Calculated properties

Pb4CdS3Se2 (I4mm), (100) facet, film thickness 4.2 Å / DFT-PBEsol / calculated smallest direct gap 1.748 eV
KNa2P (Pmmn) / GW (G0W0 from r2SCAN) / calculated smallest direct gap 0.982 eV
Mg2Cd3S3Se2 (R3m), (11-20) facet, film thickness 8.3 Å / DFT-HSE06 / calculated smallest direct gap 2.771 eV
KAgSe (P4/nmm), (100) facet, film thickness 13.3 Å / HSEsol / calculated smallest direct gap 1.348 eV
Mg2PbF6 (P-31m), (11-20) facet, film thickness 10.6 Å / DFT-HSE06 / calculated smallest direct gap 6.700 eV
Cs4HgP2 (R-3m), (11-20) facet, film thickness 15.3 Å / DFT-r2SCAN / calculated smallest direct gap 0.811 eV
Yb2OS2 (P21/c) / DFT-HSE06 (remark: 4f levels left out) / calculated smallest direct gap 3.815 eV
TiS2 (titanium disulfide) (P6_3mc), ultrathin sheet, thickness of 3 layers / HSE06+D3 / calculated smallest direct gap 1.051 eV
CsGeSbBr6 (P312), (11-20) facet, film thickness 7.2 Å / HSEsol / calculated smallest direct gap 3.541 eV
La2OS2, (010) film, about 8 Å thick (on the ordered crystal's own axes), with Se for the outermost S / DFT-HSE06 / calculated smallest direct gap 2.520 eV
scheelite-type CsTcO4 (I41/a), (100) surface, 9.0 Å film / DFT-PBEsol / calculated smallest direct gap 3.034 eV
Bi2Sb2S3Te3 (Pm) / HSE06+D3(BJ) / calculated smallest direct gap 0.872 eV / hole mass (harmonic mean over directions) 0.217 m_e
KPbF2Br (Cmcm), (100) surface, 8.9 Å film / DFT-r2SCAN / calculated smallest direct gap 4.540 eV
RbAuSeS2 (C2/c), (100) facet, film thickness 9.1 Å / DFT-HSE06 (remark: doubtful: the cells may differ in a second way, such as a distortion that only some of them made, so their differences needn't come from the stated change) / calculated smallest direct gap 2.538 eV
LiSn3BiTe5, (11-20) thin film, thickness ≈ 9 Å, indices referred to the ordered cell, Ge substituted for the outermost Sn / DFT-PBEsol / calculated smallest direct gap 0.543 eV
MgHg2ZnTe4 (R3m), (11-20) surface, 9.0 Å film / DFT-HSE06 / calculated smallest direct gap 1.857 eV
ordered Rb0.5Li0.5Cl (Cmcm), (100) facet, film thickness 8.2 Å / HSEsol / calculated smallest direct gap 5.882 eV
LiAgSO4 (I-4), (100) facet, film thickness 12.7 Å / DFT-HSE06 / calculated smallest direct gap 4.711 eV
gamma-indium monoselenide / evGW0@r2SCAN / calculated smallest direct gap 1.447 eV; vs measured: smallest direct gap = 1.35 eV (rhombohedral)
Cs2NaScH6 (Fm-3m), (110) facet, film thickness 6.3 Å / DFT-HSE06 / calculated smallest direct gap 4.236 eV
MgI2 (P3m1), sheet, 2 layers / GW (G0W0 from r2SCAN) / calculated smallest direct gap 6.447 eV
ThNI (thorium nitride iodide) (P4/nmm), ultrathin sheet, thickness of 3 layers / r2SCAN+D3(BJ) / calculated smallest direct gap 3.110 eV
InGeO3 (P-31m), (10-10) surface, 9.2 Å film / DFT (LDA) / calculated smallest direct gap 1.094 eV
GaAl3As3Sb (P3m1), (11-20) facet, film thickness 6.1 Å / DFT-r2SCAN / calculated smallest direct gap 0.977 eV
PbTe (lead telluride), (11-20) thin film, ≈11 Å thick, Pb → Ge substitution at the outermost Pb sites / HISS / calculated smallest direct gap 0.446 eV
ordered SnS1.5Se0.5 (C2/m), ultrathin sheet, thickness of 2 layers / TASK / calculated smallest direct gap 1.914 eV
ordered Sc0.8Ga0.2N (Immm), (010) facet, film thickness 6.7 Å / DFT-HSE06 / calculated smallest direct gap 1.754 eV
ZnSb2 (P2_1/c) / DFT-r2SCAN / calculated smallest direct gap 0.576 eV
Sn3GeSi2 (Cm), (010) facet, 4.2 Å film with H-terminated surfaces / DFT-HSE06 / calculated smallest direct gap 2.467 eV
CdZn2O3 (Cc), (010) facet, film thickness 5.0 Å / HISS / calculated smallest direct gap 3.125 eV
Rb2K2OBr2 (I4/mmm) / HISS / calculated smallest direct gap 2.739 eV
Cs2Pb2STe2 (C2/m), (010) facet, film thickness 10.5 Å / DFT-HSE06 / calculated smallest direct gap 1.783 eV